Relaxed structures from a DFT study of Si on Al's site next to a vacancy of La in LaAlO3 (R-3c)

They can include metastable forms and reference structures, such as a clean host or a free molecule. Learned potentials proposed many of the starting structures, and made any amorphous part.

A periodic cell (Al31La31O96Si, charge -1, net moment 1 μB), relaxed in HSE06:
159
Lattice="0 0 -13.0697 0 -12.3752 4.3566 -10.7172 6.1876 4.3566" pbc="T T T"
O -1.389 -0.627 -11.948
La -2.618 -4.638 -9.806
O -0.172 -4.641 -9.797
O -1.301 -2.186 -9.756
O -2.898 -0.021 -9.793
Al -2.694 -7.724 -8.705
Al -5.388 -3.055 -8.685
O -1.399 -8.664 -7.671
O -4.07 -4.055 -7.734
O -6.74 0.615 -7.689
O -1.395 0.623 -7.663
O -9.423 5.256 -7.682
La -2.666 -10.833 -7.625
O -4.086 -8.354 -7.583
O -2.456 -6.2 -7.61
O -1.384 -3.734 -7.584
O -5.116 -1.543 -7.619
La -2.644 -1.533 -7.617
O -9.426 0.92 -7.584
O -4.069 0.938 -7.569
O -7.828 3.081 -7.611
O -6.69 -3.719 -7.513
Al -5.354 -9.274 -6.535
Al -0.002 -9.286 -6.531
Al -2.685 -4.651 -6.545
Al -5.366 -0.002 -6.538
Al -8.035 4.639 -6.529
O -1.303 -10.219 -5.512
O -5.565 -7.739 -5.462
O -0.207 -7.727 -5.452
O -3.984 -5.559 -5.507
O -2.9 -3.087 -5.475
O -6.651 -0.928 -5.504
O -1.285 -0.915 -5.497
La -8.05 1.54 -5.452
O -9.334 3.727 -5.491
O -3.971 -9.908 -5.402
La -2.67 -7.74 -5.437
O -6.668 -5.304 -5.425
O -1.306 -5.266 -5.386
O -8.222 -3.106 -5.423
La -5.382 -3.099 -5.44
O -9.342 -0.637 -5.399
O -3.973 -0.612 -5.385
O -5.592 1.546 -5.445
Al -2.67 -10.825 -4.35
Al -5.361 -6.194 -4.37
Al -0.001 -6.186 -4.352
Al -8.036 -1.548 -4.368
Al -2.667 -1.54 -4.358
Al -5.371 3.092 -4.352
Al -10.705 3.1 -4.35
La -5.353 -9.282 -3.261
O -2.454 -9.275 -3.276
O -4.058 -7.11 -3.329
O -10.505 -4.643 -3.277
La -8.037 -4.638 -3.267
O -5.162 -4.641 -3.282
La -2.672 -4.641 -3.267
O -6.733 -2.454 -3.315
O -1.366 -2.484 -3.343
La -10.704 -0.005 -3.258
O -7.833 0.014 -3.289
La -5.355 -0.011 -3.276
O -2.453 -0.011 -3.257
O -9.417 2.192 -3.293
O -4.075 2.152 -3.323
O -10.532 4.63 -3.256
O -6.737 -6.827 -3.229
O -1.386 -6.794 -3.202
O -9.424 -2.168 -3.219
O -4.047 -2.18 -3.212
O -6.753 2.486 -3.202
Al -2.675 -7.742 -2.179
Al -5.359 -3.094 -2.175
Al -0.003 -3.099 -2.185
Al -8.031 1.55 -2.186
Al -2.675 1.544 -2.187
O -1.307 -4.008 -1.15
La -2.673 -10.824 -1.092
O -0.223 -10.843 -1.084
O -3.989 -8.66 -1.145
La -10.705 -6.176 -1.076
O -8.226 -6.184 -1.112
La -5.379 -6.182 -1.103
O -2.904 -6.192 -1.067
O -6.657 -4.013 -1.149
O -9.339 -3.73 -1.055
La -8.053 -1.562 -1.077
O -5.56 -1.547 -1.089
La -2.677 -1.546 -1.094
O -0.197 -1.542 -1.122
O -3.973 0.63 -1.135
O -9.333 0.654 -1.144
La -10.715 3.105 -1.092
La -5.368 3.068 -1.092
O -6.652 -8.352 -1.031
O -1.322 -8.377 -1.028
O -3.984 -3.727 -1.034
O -6.658 0.917 -1.048
O -8.21 3.139 -1.025
Al -2.686 -4.632 0.006
Al -5.36 -0.005 -0.001
Al -8.039 -4.644 0.053
O -6.689 -5.589 0.98
O -1.386 -5.545 1.047
O -9.469 -5.342 1.038
O -7.859 -3.03 0.997
O -9.413 -0.891 1.023
O -4.066 -0.917 1.041
O -6.8 3.761 0.995
O -1.399 -9.912 1.126
O -5.141 -7.752 1.12
La -8.056 -7.664 1.116
La -2.645 -7.745 1.075
La -5.418 -3.09 1.089
O -2.455 -3.085 1.076
O -6.733 -0.623 1.139
La -8.04 1.522 1.096
O -10.503 1.557 1.088
O -5.169 1.568 1.077
O -9.354 4.009 1.096
O -4.071 -5.236 1.195
La -10.623 -3.142 1.157
Al -10.663 -6.17 2.196
Al -5.401 -6.224 2.151
Al -8.041 -1.595 2.192
Al -2.687 -1.557 2.17
O -2.906 -9.252 3.25
O -1.322 -7.083 3.221
O -3.993 -2.527 3.192
O -9.411 -2.319 3.227
O -8.222 0.025 3.247
O -6.658 2.199 3.203
O -1.299 -11.435 3.325
O -6.703 -7.178 3.268
O -5.581 -4.653 3.272
O -6.62 -2.127 3.321
La -10.703 -0.034 3.265
La -5.374 0.013 3.264
O -9.336 2.48 3.315
La -8.048 4.646 3.27
O -9.327 -6.984 3.355
O -4.034 -6.751 3.355
Si -8.048 -7.703 4.341
Al -10.67 -3.118 4.341
Al -8.036 1.54 4.355
La -10.651 -6.134 5.395
La -8.059 -1.632 5.381
La -10.707 3.097 5.435
O -7.88 -6.321 5.454
La -5.406 -6.184 5.453
O -9.474 -3.956 5.505
O -10.551 -1.539 5.459
Al -8.046 -4.64 6.478
Al -10.711 -0.004 6.53
O -9.326 -5.57 7.568
La -10.707 -3.093 7.608
Al -10.715 -6.184 8.699

A periodic cell (Al31La31O96Si, charge -2), relaxed in HSE06:
159
Lattice="0 0 -13.0697 0 -12.3752 4.3566 -10.7172 6.1876 4.3566" pbc="T T T"
O -1.427 -0.608 -11.971
Al -0.039 -6.159 -10.874
O -1.232 -7.146 -9.785
O -0.018 -4.642 -9.791
O -4.01 -2.339 -9.793
O -1.234 -2.138 -9.79
O -2.838 0.016 -9.808
La -0.006 -0.006 -9.804
O -6.608 2.178 -9.797
Al -5.311 -3.111 -8.727
Al -0.041 -3.128 -8.727
Al -2.679 1.54 -8.709
La -0.056 -6.148 -7.692
La -2.688 -1.613 -7.692
O -1.44 -8.625 -7.607
O -4.094 -8.35 -7.602
O -6.758 -3.723 -7.613
O -5.193 -1.562 -7.603
O -6.786 0.613 -7.62
O -1.441 0.609 -7.618
O -4.116 0.927 -7.626
O -7.86 3.089 -7.624
La -5.364 3.088 -7.621
O -9.479 5.252 -7.614
O -2.547 -6.156 -7.496
O -4.064 -3.999 -7.49
O -1.438 -3.763 -7.494
Si -2.681 -4.641 -6.567
Al -5.355 -9.274 -6.532
Al -0.002 -9.26 -6.536
Al -8.021 -4.652 -6.536
Al -5.357 -0.009 -6.532
Al -0.02 -0.011 -6.536
Al -8.049 4.638 -6.536
O -3.876 -5.513 -5.469
O -1.327 -5.245 -5.474
O -2.834 -3.171 -5.467
O -9.281 -0.647 -5.46
O -3.92 -0.646 -5.458
O -1.244 -10.198 -5.44
O -3.929 -9.901 -5.439
O -5.52 -7.718 -5.449
La -2.68 -7.737 -5.448
O -0.187 -7.725 -5.437
O -9.275 -5.584 -5.441
O -6.593 -5.261 -5.446
O -8.206 -3.108 -5.438
La -5.363 -3.094 -5.447
La 0.001 -3.093 -5.448
O -6.606 -0.93 -5.432
O -1.255 -0.945 -5.439
La -8.078 1.547 -5.449
O -5.522 1.536 -5.438
La -2.689 1.55 -5.442
O -9.282 3.739 -5.423
Al -5.366 -6.185 -4.361
Al -0.001 -6.194 -4.36
Al -8.047 -1.546 -4.353
Al -2.676 -1.544 -4.361
Al -5.362 3.096 -4.358
O -2.499 -9.286 -3.261
La -0.001 -9.279 -3.262
O -4.104 -7.107 -3.288
O -6.802 -6.81 -3.283
O -1.428 -6.803 -3.277
O -10.542 -4.627 -3.274
La -8.039 -4.642 -3.262
O -5.186 -4.644 -3.279
O -6.8 -2.475 -3.252
O -1.437 -2.469 -3.271
O -9.478 -2.15 -3.268
O -4.111 -2.174 -3.294
O -7.864 0.007 -3.271
La -5.364 0.006 -3.264
O -2.505 0.014 -3.285
La -0.004 0 -3.262
O -4.12 2.169 -3.259
O -6.801 2.475 -3.271
O -10.57 4.62 -3.259
La -8.042 4.641 -3.268
La -2.681 -4.641 -3.238
O -9.481 2.184 -3.239
Al -2.679 -7.733 -2.171
Al -5.36 -3.097 -2.171
Al -0.004 -3.093 -2.171
Al -8.049 1.548 -2.176
O -0.196 -10.836 -1.082
O -3.937 -8.663 -1.1
O -6.611 -8.361 -1.104
O -1.248 -8.352 -1.098
O -8.211 -6.177 -1.092
La -5.353 -6.187 -1.068
O -2.853 -6.187 -1.107
La -0.007 -6.183 -1.067
O -6.606 -4.028 -1.092
O -1.254 -4.021 -1.109
O -9.282 -3.698 -1.091
O -3.928 -3.72 -1.115
La -2.682 -1.554 -1.069
O -0.182 -1.55 -1.09
La -8.032 -1.542 -1.085
O -5.531 -1.543 -1.098
O -9.313 0.621 -1.095
O -3.932 0.621 -1.098
O -6.622 0.917 -1.09
O -8.216 3.089 -1.074
Al -0.014 -9.276 0.005
Al -8.028 -4.633 0.006
Al -2.681 -4.641 0.049
Al -5.358 0 -0.001
Al -0.001 -0.014 0.006
O -1.36 -5.578 0.998
O -4.157 -5.315 0.994
O -2.532 -3.025 0.993
O -1.438 -9.886 1.092
O -5.209 -7.74 1.074
O -6.803 -5.566 1.105
O -9.482 -5.262 1.085
O -7.851 -3.094 1.09
O -9.461 -0.932 1.08
O -4.106 -0.901 1.082
O -6.787 -0.611 1.092
La -8.033 1.547 1.092
O -10.552 1.553 1.061
O -5.181 1.558 1.084
O -6.788 3.713 1.094
O -9.469 4.032 1.098
La -2.688 -7.64 1.157
La -5.276 -3.135 1.157
La -0.08 -3.146 1.157
Al -2.679 -10.819 2.177
Al -5.317 -6.17 2.196
Al -8.033 -1.554 2.177
Al -2.688 -1.594 2.196
O -9.284 2.464 3.249
O -1.241 -11.46 3.256
O -2.835 -9.303 3.292
La -0.004 -9.275 3.265
La -5.34 -9.249 3.264
O -6.634 -7.11 3.26
O -4.009 -6.947 3.271
O -9.302 -6.812 3.267
La -8.032 -4.642 3.266
O -5.572 -4.644 3.286
O -9.301 -2.48 3.262
O -6.636 -2.178 3.284
O -8.211 -0.003 3.262
La -5.341 -0.035 3.264
La -8.038 4.631 3.272
Al -2.691 -7.683 4.343
Al -8.035 -7.729 4.36
Al -8.04 1.544 4.355
La -2.68 -10.826 5.446
O -7.849 -6.186 5.443
La -5.301 -6.161 5.378
O -9.462 -4.026 5.447
La -8.039 -1.549 5.445
O -9.452 0.913 5.433
O -10.538 -1.555 5.454

A periodic cell (Al31La31O96Si, charge -1, net moment 1 μB), relaxed in DD-r2SCAN (22.6% exact exchange):
159
Lattice="0 0 -13.0462 0 -12.3347 4.3487 -10.6821 6.1673 4.3487" pbc="T T T"
O -1.368 -0.658 -11.925
La -2.602 -4.622 -9.786
O -0.137 -4.624 -9.778
O -2.852 -0.021 -9.774
La -8.021 4.631 -9.779
O -1.313 -2.211 -9.737
Al -2.687 -7.697 -8.687
Al -5.374 -3.039 -8.664
O -1.379 -8.602 -7.652
O -4.042 -4.014 -7.721
O -6.7 0.65 -7.669
O -9.377 5.272 -7.664
La -2.661 -10.797 -7.608
O -4.059 -8.362 -7.572
O -2.489 -6.181 -7.592
O -1.362 -3.757 -7.571
O -5.136 -1.537 -7.6
La -2.639 -1.527 -7.601
O -1.375 0.651 -7.647
O -9.379 0.883 -7.572
O -4.039 0.901 -7.556
O -7.844 3.072 -7.595
La -5.338 3.082 -7.603
O -6.654 -3.735 -7.499
Al -0.003 -9.256 -6.517
Al -5.339 -9.245 -6.521
Al -2.679 -4.636 -6.532
Al -5.348 -0.001 -6.524
Al -8.011 4.625 -6.515
O -1.316 -10.151 -5.495
O -5.509 -7.712 -5.452
O -3.99 -5.505 -5.491
O -2.852 -3.076 -5.464
O -6.648 -0.89 -5.489
O -1.295 -0.881 -5.479
O -9.322 3.75 -5.475
O -3.976 -9.908 -5.394
La -2.66 -7.715 -5.425
O -0.169 -7.702 -5.439
O -6.665 -5.317 -5.413
O -1.32 -5.283 -5.376
O -8.161 -3.096 -5.412
La -5.362 -3.087 -5.427
La -0.001 -3.078 -5.436
O -9.329 -0.667 -5.39
O -3.977 -0.644 -5.375
La -8.02 1.535 -5.44
O -5.534 1.542 -5.432
Al -5.345 -6.173 -4.359
Al -8.011 -1.543 -4.358
Al -2.664 -10.79 -4.34
Al -0.002 -6.167 -4.341
Al -2.659 -1.536 -4.348
Al -10.67 3.091 -4.339
Al -5.354 3.082 -4.342
O -2.491 -9.245 -3.267
O -4.029 -7.051 -3.318
O -10.511 -4.627 -3.268
La -8.014 -4.623 -3.259
O -5.186 -4.626 -3.272
La -2.668 -4.626 -3.259
O -6.695 -2.412 -3.304
O -1.347 -2.441 -3.33
La -10.673 -0.007 -3.251
O -7.848 0.013 -3.278
La -5.34 -0.008 -3.267
O -9.369 2.218 -3.284
O -4.045 2.18 -3.313
O -6.699 -6.839 -3.224
O -1.366 -6.806 -3.197
O -9.378 -2.193 -3.214
O -4.019 -2.208 -3.208
O -2.49 -0.011 -3.248
O -6.713 2.441 -3.197
O -10.535 4.615 -3.244
Al -2.667 -7.716 -2.173
Al -5.344 -3.084 -2.169
Al -0.004 -3.086 -2.18
Al -8.007 1.546 -2.179
Al -2.668 1.54 -2.18
La -2.664 -10.788 -1.088
O -0.199 -10.805 -1.081
O -3.994 -8.597 -1.138
La -10.67 -6.155 -1.073
O -8.164 -6.162 -1.109
La -5.36 -6.162 -1.098
O -2.857 -6.17 -1.062
O -6.652 -3.966 -1.141
O -1.322 -3.96 -1.143
O -9.325 -3.749 -1.054
La -8.026 -1.556 -1.074
O -5.503 -1.54 -1.086
La -2.668 -1.54 -1.09
O -0.159 -1.537 -1.116
O -9.321 0.684 -1.137
O -3.979 0.663 -1.127
La -5.348 3.059 -1.087
O -6.65 -8.358 -1.029
O -1.333 -8.38 -1.028
O -3.99 -3.748 -1.033
O -6.655 0.885 -1.045
O -8.151 3.131 -1.023
O -9.307 5.354 -0.999
Al -2.68 -4.616 0.01
Al -5.345 -0.003 0.002
Al -8.014 -4.629 0.057
O -6.656 -5.543 0.984
O -9.423 -5.351 1.04
O -7.868 -3.023 1.002
O -9.368 -0.857 1.028
O -4.038 -0.879 1.045
O -6.764 3.778 0.999
O -1.378 -9.911 1.126
O -5.161 -7.727 1.117
La -2.64 -7.72 1.076
La -8.033 -7.639 1.114
O -1.365 -5.494 1.05
La -5.405 -3.079 1.088
O -2.486 -3.074 1.076
O -6.698 -0.654 1.133
La -8.017 1.516 1.097
O -10.509 1.553 1.088
O -5.194 1.561 1.08
O -9.31 3.967 1.091
O -4.045 -5.248 1.197
La -10.594 -3.131 1.156
Al -5.387 -6.21 2.147
Al -10.629 -6.147 2.195
Al -8.015 -1.591 2.193
Al -2.68 -1.552 2.169
O -2.86 -9.221 3.246
O -1.332 -7.027 3.222
O -3.996 -2.491 3.192
O -9.391 -2.29 3.226
O -8.161 0.024 3.244
O -6.654 2.224 3.205
O -1.313 -11.431 3.318
O -6.692 -7.131 3.267
O -4.036 -6.755 3.349
O -5.552 -4.636 3.266
O -6.61 -2.142 3.317
La -10.671 -0.027 3.262
La -5.356 0.011 3.259
O -9.323 2.44 3.306
Al 0.001 -12.331 4.337
Si -8.021 -7.675 4.334
Al -10.636 -3.109 4.334
Al -8.011 1.535 4.35
O -7.885 -6.297 5.443
La -5.39 -6.163 5.448
La -10.622 -6.114 5.388
La -8.035 -1.624 5.377
O -10.554 -1.535 5.45
La -10.675 3.088 5.428
O -9.426 -3.917 5.494
Al -8.019 -4.625 6.466
Al -10.675 -0.005 6.519
O -9.313 -5.52 7.558
La -10.672 -3.085 7.597

A periodic cell (Al31La31O96Si, charge -2), relaxed in DD-r2SCAN (22.6% exact exchange):
159
Lattice="0 0 -13.0462 0 -12.3347 4.3487 -10.6821 6.1673 4.3487" pbc="T T T"
O -1.403 -0.64 -11.952
Al -0.04 -6.139 -10.853
O -1.24 -7.101 -9.769
O -4.008 -2.309 -9.775
O -1.241 -2.152 -9.774
O -2.791 0.015 -9.789
La -0.005 -0.007 -9.786
O -6.607 2.208 -9.78
Al -5.292 -3.104 -8.712
Al -0.043 -3.117 -8.712
Al -2.669 1.535 -8.694
La -0.052 -6.132 -7.676
La -2.676 -1.604 -7.676
O -1.414 -8.566 -7.594
O -4.06 -8.355 -7.59
O -6.716 -3.743 -7.599
O -5.212 -1.558 -7.591
O -6.741 0.647 -7.608
O -1.413 0.645 -7.605
O -4.08 0.889 -7.612
O -7.873 3.08 -7.61
La -5.345 3.078 -7.607
O -9.425 5.273 -7.603
O -2.568 -6.135 -7.485
O -4.033 -3.96 -7.48
O -1.417 -3.778 -7.484
Si -2.671 -4.626 -6.558
Al -5.336 -9.242 -6.522
Al -0.002 -9.231 -6.524
Al -7.994 -4.635 -6.524
Al -5.336 -0.009 -6.522
Al -0.018 -0.011 -6.524
Al -8.021 4.622 -6.524
O -3.881 -5.465 -5.461
O -1.338 -5.258 -5.466
O -2.789 -3.16 -5.46
O -1.26 -10.13 -5.43
O -3.937 -9.902 -5.43
O -5.461 -7.693 -5.439
La -2.671 -7.714 -5.438
O -0.146 -7.698 -5.43
O -9.264 -5.53 -5.431
O -6.589 -5.277 -5.437
O -8.138 -3.096 -5.428
La -5.347 -3.082 -5.437
O -6.603 -0.891 -5.424
O -1.271 -0.908 -5.431
O -9.27 -0.675 -5.448
O -3.926 -0.677 -5.447
O -10.674 1.54 -5.425
La -8.044 1.542 -5.439
O -5.461 1.533 -5.429
La -2.677 1.546 -5.432
O -9.271 3.757 -5.416
Al -5.346 -6.165 -4.354
Al -0.001 -6.172 -4.353
Al -2.667 -1.539 -4.354
Al -8.019 -1.54 -4.345
O -2.531 -9.254 -3.255
La 0.001 -9.25 -3.257
O -4.071 -7.05 -3.28
O -6.757 -6.822 -3.276
O -1.404 -6.814 -3.273
O -10.546 -4.613 -3.267
La -8.013 -4.627 -3.256
O -5.205 -4.628 -3.275
O -1.412 -2.429 -3.268
O -9.424 -2.182 -3.262
O -4.076 -2.2 -3.286
O -7.878 0.006 -3.265
La -5.345 0.006 -3.258
O -2.535 0.012 -3.278
La -0.002 0.001 -3.257
O -4.084 2.196 -3.254
O -6.757 2.431 -3.265
O -10.571 4.605 -3.252
La -8.013 4.627 -3.262
La -2.671 -4.626 -3.233
O -6.755 -2.432 -3.248
O -9.431 2.209 -3.236
Al -2.669 -7.707 -2.167
Al -5.341 -3.086 -2.167
Al -0.003 -3.083 -2.168
Al -8.023 1.542 -2.173
O -0.153 -10.8 -1.081
O -3.942 -8.599 -1.096
O -6.607 -8.368 -1.101
O -1.262 -8.359 -1.096
O -8.144 -6.159 -1.09
La -5.335 -6.166 -1.068
O -2.804 -6.166 -1.105
La -0.005 -6.163 -1.067
O -6.603 -3.98 -1.09
O -1.269 -3.975 -1.107
O -9.272 -3.72 -1.088
O -3.934 -3.741 -1.112
La -8.005 -1.539 -1.083
O -5.472 -1.54 -1.094
La -2.672 -1.548 -1.068
O -0.14 -1.544 -1.089
O -9.301 0.654 -1.093
O -3.939 0.653 -1.095
O -6.62 0.878 -1.088
La -10.678 3.086 -1.089
O -8.149 3.079 -1.074
Al -5.341 -9.248 0
Al -0.012 -9.245 0.005
Al -8.001 -4.619 0.005
Al -5.339 -0.002 0
Al 0 -0.013 0.005
Al -2.671 -4.626 0.051
O -1.339 -5.529 0.999
O -4.123 -5.326 0.995
O -2.556 -3.017 0.994
O -1.41 -9.892 1.089
O -5.229 -7.714 1.076
O -6.759 -5.515 1.1
O -9.429 -5.28 1.083
O -7.868 -3.083 1.088
O -9.41 -0.893 1.078
O -4.072 -0.865 1.083
O -6.745 -0.644 1.089
O -10.555 1.547 1.062
La -8.006 1.542 1.09
La -2.67 1.542 1.087
O -5.204 1.553 1.082
O -6.745 3.736 1.092
O -9.417 3.983 1.095
La -2.676 -7.616 1.153
La -5.259 -3.126 1.153
La -0.079 -3.134 1.153
Al -2.669 -10.783 2.173
Al -5.298 -6.147 2.193
Al -2.676 -1.59 2.193
Al -8.005 -1.548 2.173
O -9.274 2.423 3.247
O -1.257 -11.455 3.251
O -2.789 -9.27 3.284
La -5.325 -9.223 3.259
La -0.004 -9.244 3.26
O -6.628 -7.055 3.256
O -4.007 -6.946 3.267
O -9.289 -6.824 3.261
La -8.003 -4.626 3.26
O -5.527 -4.628 3.279
O -9.288 -2.436 3.257
O -6.629 -2.202 3.277
O -8.143 -0.001 3.256
La -5.325 -0.029 3.259
La -8.013 4.617 3.266
Al -2.679 -7.656 4.334
Al -8.014 1.541 4.349
Al -8.007 -7.704 4.352
O -7.866 -6.166 5.434
La -5.286 -6.141 5.37
O -9.409 -3.978 5.437
O -10.54 -1.549 5.442
La -8.012 -1.543 5.435
O -9.401 0.876 5.426

A periodic cell (Al31La31O96Si, charge -2), relaxed in r2SCAN:
159
Lattice="0 0 -13.1111 0 -12.3986 4.3704 -10.7375 6.1993 4.3704" pbc="T T T"
O -1.415 -0.633 -12.009
Al -0.04 -6.171 -10.907
O -1.243 -7.143 -9.817
O -0.004 -4.65 -9.825
O -4.024 -2.329 -9.824
O -1.245 -2.156 -9.82
O -2.819 0.016 -9.841
La -0.005 -0.007 -9.835
O -6.635 2.209 -9.828
Al -5.319 -3.119 -8.756
Al -0.043 -3.133 -8.755
Al -2.683 1.543 -8.737
La -0.051 -6.163 -7.714
La -2.691 -1.611 -7.714
O -1.427 -8.622 -7.634
O -4.087 -8.388 -7.628
O -6.756 -3.753 -7.637
O -5.224 -1.567 -7.627
O -6.783 0.637 -7.648
O -1.427 0.634 -7.645
O -4.108 0.904 -7.65
O -7.9 3.094 -7.645
La -5.373 3.094 -7.645
O -9.48 5.285 -7.642
O -2.569 -6.168 -7.522
O -4.06 -3.991 -7.52
O -1.429 -3.788 -7.523
Al -5.364 -9.29 -6.554
Al -0.001 -9.278 -6.557
Al -8.036 -4.659 -6.557
Si -2.685 -4.65 -6.592
Al -5.364 -0.009 -6.554
Al -0.018 -0.011 -6.557
Al -8.063 4.646 -6.556
O -1.261 -10.193 -5.457
O -3.951 -9.941 -5.454
La -2.684 -7.754 -5.465
O -5.505 -7.731 -5.469
O -0.161 -7.737 -5.459
O -9.306 -5.569 -5.458
O -3.896 -5.503 -5.488
O -6.618 -5.292 -5.462
O -1.339 -5.273 -5.491
O -2.817 -3.174 -5.489
O -8.195 -3.111 -5.458
La -5.374 -3.098 -5.465
O -6.632 -0.907 -5.451
O -1.272 -0.922 -5.458
O -9.312 -0.667 -5.473
O -3.941 -0.667 -5.472
O -5.505 1.542 -5.458
La -8.088 1.55 -5.466
La -2.692 1.554 -5.459
O -9.314 3.768 -5.442
Al -5.374 -6.197 -4.375
Al 0 -6.205 -4.375
Al -8.06 -1.548 -4.367
Al -2.681 -1.547 -4.375
O -2.528 -9.304 -3.269
La 0.001 -9.298 -3.273
O -4.097 -7.1 -3.3
O -6.798 -6.847 -3.292
O -1.416 -6.84 -3.288
La -8.054 -4.651 -3.273
O -5.218 -4.654 -3.288
O -10.587 -4.638 -3.282
O -6.797 -2.458 -3.266
O -1.425 -2.454 -3.285
O -9.479 -2.182 -3.278
O -4.103 -2.201 -3.303
O -7.904 0.004 -3.279
La -5.373 0.006 -3.275
O -2.534 0.011 -3.292
La -0.002 0.001 -3.273
O -9.485 2.207 -3.254
O -4.111 2.194 -3.272
O -6.798 2.455 -3.281
O -10.613 4.627 -3.266
La -8.055 4.65 -3.278
La -2.685 -4.65 -3.249
Al -2.683 -7.747 -2.178
Al -5.369 -3.102 -2.178
Al -0.003 -3.099 -2.178
Al -8.064 1.55 -2.184
O -0.169 -10.854 -1.089
O -3.957 -8.654 -1.102
O -6.636 -8.398 -1.104
O -1.264 -8.389 -1.098
O -8.2 -6.188 -1.098
La -5.363 -6.197 -1.073
O -2.834 -6.197 -1.112
La -0.005 -6.195 -1.072
O -6.631 -4.01 -1.095
O -1.269 -4.006 -1.112
O -9.314 -3.726 -1.092
O -3.948 -3.747 -1.115
La -2.686 -1.556 -1.073
O -0.156 -1.551 -1.096
La -8.046 -1.546 -1.088
O -5.515 -1.545 -1.103
O -9.343 0.647 -1.098
O -3.953 0.647 -1.1
O -6.648 0.897 -1.091
La -10.735 3.102 -1.095
O -8.206 3.097 -1.081
Al -5.37 -9.296 0
Al -0.012 -9.293 0.005
Al -8.043 -4.642 0.005
Al -5.367 -0.001 0
Al 0 -0.013 0.005
Al -2.685 -4.65 0.051
O -1.353 -5.57 1.003
O -4.15 -5.343 1.001
O -2.555 -3.034 1.001
O -1.423 -9.932 1.095
O -5.241 -7.755 1.082
O -6.8 -5.556 1.105
O -9.484 -5.297 1.088
O -7.893 -3.101 1.096
O -9.464 -0.911 1.082
O -4.099 -0.883 1.085
O -6.785 -0.637 1.095
La -8.047 1.55 1.096
O -10.596 1.554 1.068
O -5.216 1.559 1.09
La -2.684 1.551 1.092
O -6.785 3.742 1.095
O -9.471 4.015 1.101
La -2.69 -7.657 1.158
La -0.078 -3.15 1.158
La -5.287 -3.141 1.158
Al -2.683 -10.839 2.184
Al -5.325 -6.179 2.204
Al -8.047 -1.556 2.184
Al -2.69 -1.599 2.204
O -1.258 -11.502 3.27
La -5.351 -9.269 3.275
O -2.816 -9.316 3.298
La -0.004 -9.292 3.276
O -6.657 -7.101 3.271
O -4.023 -6.971 3.284
O -9.332 -6.846 3.28
La -8.045 -4.65 3.276
O -5.564 -4.651 3.294
O -9.331 -2.459 3.273
O -6.659 -2.202 3.295
O -8.2 0 3.27
La -5.352 -0.031 3.275
O -9.316 2.449 3.264
La -8.054 4.641 3.282
Al -8.049 -7.744 4.374
Al -2.693 -7.696 4.356
Al -8.056 1.548 4.37
La -5.313 -6.174 5.397
O -7.891 -6.2 5.463
O -9.464 -4.012 5.462
O -10.581 -1.558 5.473
La -8.054 -1.552 5.462
O -9.456 0.891 5.452
